DFT results

| Formula | Case | Theory | Distance between the film's outermost nuclei other than H [Å] | Shortest distance between two atoms other than H [Å] |
|---|---|---|---|---|
| diamond cubic silicon (111) surface | 12.5 Å thick hydrogen-passivated film | PBEsol | 10.14 | 2.346 |